Computed values

When Zr8Co3Cu (space group C222) is calculated with r²SCAN-L (remark: doubtful: it includes the strain energy of another functional's geometry), the ΔHf is -0.19 eV/atom.

We ran DFT-LDA on triclinic ordered NaAlAs0.75P0.25 (space group P1, no. 1) (remark: doubtful: it includes the strain energy of another functional's geometry) and found that its ΔHf is -0.44 eV/atom.

We ran N12 on monoclinic Sn2CdPb5Te8 (space group Cm, no. 8) and found that its ΔHf is -0.28 eV/atom.

When hexagonal tantalum disilicide is calculated with PET-OMat-S (machine-learned potential), the ΔHf is -0.47 eV/atom. Experimentally, it has a formation enthalpy of -119 kJ/mol (298 K).

We ran HSE06 hybrid DFT on trigonal TiSi3TaC5 (space group P3m1, no. 156) (remark: doubtful: it includes the strain energy of another functional's geometry) and found that its ΔHf is -0.15 eV/atom.

When orthorhombic GaSc3O (space group Pmmm, no. 47) is calculated with r2SCAN meta-GGA, the ΔHf is -1.57 eV/atom.

We ran r2SCAN meta-GGA on orthorhombic NiYSe3 (space group Pnma, no. 62) (remark: doubtful: it includes the strain energy of another functional's geometry) and found that its ΔHf is -1.11 eV/atom.

We ran BEEF-vdW on cubic Co4ReY (space group F-43m, no. 216) and found that its ΔHf is 0.11 eV/atom.

We ran SCAN+rVV10 on BaZrP2 (space group R-3m) and found that its ΔHf is -1.35 eV/atom.

We ran DFT-LDA on tetragonal CoPdHf (space group I4mm, no. 107) (remark: doubtful: it includes the strain energy of another functional's geometry) and found that its ΔHf is -0.35 eV/atom.

When monoclinic In2Ag6Cu3 (space group C2/m, no. 12) is calculated with MS1 (remark: doubtful: it includes the strain energy of another functional's geometry), the ΔHf is 0.02 eV/atom.

We ran SCAN+rVV10 on Mn3Se4 (space group P63/m) (remark: doubtful: it includes the strain energy of another functional's geometry) and found that its ΔHf is -0.51 eV/atom.

We ran WC on TaNi2Si2 (space group I4/mmm) and found that its ΔHf is -0.55 eV/atom.

When tetragonal Sn2Y2Ba2O (space group I4/mmm, no. 139) is calculated with HSE06 hybrid DFT (remark: doubtful: it includes the strain energy of another functional's geometry), the ΔHf is -1.53 eV/atom.

We ran r²SCAN+D3(BJ) on GaAlSe3 (space group Cmc21) and found that its ΔHf is -0.83 eV/atom.

We ran r2SCAN meta-GGA on trigonal Sn2NiCoCu (space group P3m1, no. 156) and found that its ΔHf is 0.10 eV/atom.